Computed values

PET-MAD (a learned potential) predicts that a Σ3 (110) twist grain boundary in Mo with O at interstitial site 1 and S at interstitial site 3 has a GB segregation energy E<sub>seg</sub> per defect of -1.52 eV and an excess volume ΔV/A of 0.893 Å.
CCSD(T) at the basis limit predicts that the insertion of CHI into the H<sub>3</sub>C–SiH<sub>3</sub> bond has an insertion barrier relative to separated reactants of 11.90 kJ mol⁻¹, an energy of reaction of -362.21 kJ mol⁻¹ and an attacker singlet/triplet gap of 21.16 kJ mol⁻¹.
PET-MAD (a learned potential) gives oxygen on a monolayer of Ir on Pd on Cu(111) at +5.2% strain an adsorption energy of oxygen at a coverage of 1/4 ML of -3.52 eV, an O adsorption energy (θ = 1/4 → 1/2 ML) of -2.61 eV, a differential E<sub>ad</sub> of O (θ from 1/2 to 1 ML) of -0.754 eV and a ν(O–surface) at 1/4 ML coverage of 567 cm^-1.
r²SCAN gives the Ru (11-21) GB + S interstitial (site #3) a GB segregation energy E<sub>seg</sub> per defect of -0.964 eV, a specific grain-boundary energy of 0.284 J/m^2, an excess volume ΔV/A of 0.762 Å and a specific resistance of 0.838 fΩ m².
PET-MAD (a learned potential, unrelaxed) gives the tin impurity occupying silicon site 1 in plane 4, surrounded by 4 Si, at an amorphous Mo<sub>0.33</sub>Si<sub>0.67</sub> contact on silicon (sample 2) an E<sub>seg</sub> relative to the bulk of 0.01 eV.
HSE06 (VASP, unrelaxed) predicts that Al substituting for Ge in plane 3 at the interface of amorphous Ti<sub>0.33</sub>(Si,Ge)0.67 on Si<sub>0.5</sub>Ge<sub>0.5</sub> (site 4, with 1 Ti, 1 Ge and 3 Si neighbors, sample 4) has an E<sub>seg</sub> relative to the bulk of -0.782 eV and a change in electron barrier height (ΔΦ<sub>B</sub>,n) of 0.609 eV.
OrbMol (a learned potential, on PBE0 structures) gives the reaction between HF, CH<sub>3</sub>OH and H<sub>3</sub>Si–OSiH<sub>3</sub> an energy barrier of 0.073 eV and an energy change of the reaction of -0.204 eV.
PET-MAD (a learned potential) gives oxygen on a monolayer of Ti on W(110) an adsorption energy of oxygen at a coverage of 1/4 ML of -6.49 eV, an O adsorption energy (θ = 1/4 → 1/2 ML) of -6.50 eV, a differential E<sub>ad</sub> of O (θ from 1/2 to 1 ML) of -5.79 eV and a ν(O–surface) at 1/4 ML coverage of 496 cm^-1.
HSE06 (our DFT code, unrelaxed) gives selenium replacing silicon at site 3 (surrounded by 4 Ti and 2 Si) in atomic plane 1 of sample 14 of an amorphous Ti<sub>0.50</sub>Si<sub>0.50</sub> contact on silicon an E<sub>seg</sub> relative to the bulk of -1.99 eV and a change in electron barrier height (ΔΦ<sub>B</sub>,n) of -0.0764 eV.
PET-MAD (a learned potential) gives a Σ5 twist (100) grain boundary in Cu, second form, with S for its tight atom a GB segregation energy E<sub>seg</sub> per defect of -0.599 eV, a specific grain-boundary energy of 0.755 J/m^2 and an excess volume ΔV/A of 0.848 Å.
PET-MAD (a learned potential) predicts that Si hopping along Si⁰-Si³⁺-O at a Si(110)/SiO2 interface, model H (entry 38: Si-Si 2.33 Å, Si-O-Si 137°) has a formation energy referenced to the atom in crystalline Si of 3.00 eV and a ΔE of the hop of 0.803 eV.
PET-MAD (a learned potential) predicts that a Σ19(331) Rh grain boundary with H at interstitial site 2 and P at the tight substitutional site has a GB segregation energy E<sub>seg</sub> per defect of -0.408 eV and an excess volume ΔV/A of 1.22 Å.
BEEF-vdW (VASP) gives atomic oxygen on the Zr(0001) surface following a 1 L O<sub>2</sub> exposure at 400 K an incremental adsorption energy per atom for the last O atoms of -5.77 eV and an average adsorption energy E<sub>ads</sub> per oxygen adatom of -5.75 eV.
PET-MAD (a learned potential) gives a Σ11(113) grain boundary in Cu with C for its roomy atom and C for its tight atom, in a 4-fold cell a GB segregation energy E<sub>seg</sub> per defect of 0.558 eV, a specific grain-boundary energy of 0.765 J/m^2 and an excess volume ΔV/A of 0.572 Å.
PET-MAD (a learned potential) predicts that the Mo Σ5(310) grain boundary with C at interstitial site 3 has a GB segregation energy E<sub>seg</sub> per defect of -2.15 eV, a specific grain-boundary energy of -0.555 J/m^2 and an excess volume ΔV/A of 0.377 Å.
PET-MAD (a learned potential, free layers: 4, layers: 8) predicts that oxygen on Hf(0001) has an adsorption energy of oxygen at a coverage of 1/4 ML of -7.40 eV, an O adsorption energy (θ = 1/4 → 1/2 ML) of -7.00 eV, a differential E<sub>ad</sub> of O (θ from 1/2 to 1 ML) of -6.52 eV and a ν(O–surface) at 1/4 ML coverage of 468 cm^-1.
PET-MAD (a learned potential) gives Bi making the Si(0)-Si(+3)-O diffusion jump at the (001)-oriented Si/SiO<sub>2</sub> boundary subjected to -0.5% strain (structural model A, entry no. 1: 2.39 Å Si-Si bond, 118° Si-O-Si angle) a ΔE of the hop of -0.112 eV and a hopping barrier of 0.534 eV.
PET-MAD (a learned potential) predicts that O hopping along O-Si⁴⁺-O at a thick Si(001)/SiO2 interface, model D (around 16: Si-O-Si 131° and 139°) with charge +1 has a formation energy relative to the equally charged host, with the atom's chemical potential taken in crystalline Si of 4.09 eV and a ΔE of the hop of 0.0895 eV.
OrbMol (a learned potential, on PBE0 structures) gives the insertion of SiFCl into the H<sub>3</sub>C–SiH<sub>3</sub> bond an insertion barrier relative to separated reactants of 125.45 kJ mol⁻¹, an energy of reaction of -132.61 kJ mol⁻¹ and an attacker singlet/triplet gap of 282.35 kJ mol⁻¹.
HSE06 (VASP, on relaxed structures, arrangements: 3) gives Si diffusion across the Si³⁺-O-Si⁴⁺ bridge with its Si³⁺ replaced by C at the SiO<sub>2</sub>/Si(001) interface (model A, site 5, Si-O-Si bond angle 134°, strain -1.6%) a formation energy referenced to the atom in crystalline Si of 2.04 eV and a ΔE of the hop of 1.26 eV.
a tunnelling model on r2SCAN (VASP, relaxed) gives the In dopant occupying Si site 10 in the amorphous Ti<sub>0.50</sub>Si<sub>0.50</sub> contact film on Si (wide sample 10, neighboring atoms: 4 Ti and 3 Si) a log₁₀[ρ<sub>c</sub>/(Ω cm²)] of -8.90.
PET-MAD (a learned potential, grain ang: 16, relaxed ang: 12) gives a Σ11(332) grain boundary in W with P at interstitial site 2 and O at interstitial site 3 a GB segregation energy E<sub>seg</sub> per defect of -2.62 eV, a specific grain-boundary energy of -1.22 J/m^2 and an excess volume ΔV/A of 0.853 Å.
r²SCAN gives the aluminum impurity occupying silicon site 4 in plane 4, surrounded by 4 Si, at an amorphous Ti<sub>0.50</sub>Si<sub>0.50</sub> contact on silicon (sample 9) a ΔV on dopant incorporation of 1.48 Å³, a residual energy after dopant removal of 0.0014 eV and an absolute residual volume change after dopant removal of 0.28 Å³.
PET-MAD (a learned potential, grain ang: 18, relaxed ang: 12) gives the Mo Σ5(310) grain boundary with S at interstitial site 1 a GB segregation energy E<sub>seg</sub> per defect of -2.58 eV, a specific grain-boundary energy of -0.997 J/m^2 and an excess volume ΔV/A of 0.748 Å.